Computed values

| Crystal | System | Theory | Remark | Zero-point contribution to the activation barrier measured from the adsorbed reactant [eV] | ZPE(TS) − ZPE(separated reactants) [eV] |
|---|---|---|---|---|---|
| F-terminated Si(111) (one F per surface Si atom) | etch step (*Si)2SiF2 + H2O(g) → (*Si)SiF2(OH) + *SiH (H2O breaking the Si-Si back bond; once the site has reacted with 1 F2), 1.15 nm² cell | r2SCAN+rVV10 | an adsorbed atom starts beneath the surface; the saddle covers only a later part of the step | 0.01 | 0.08 |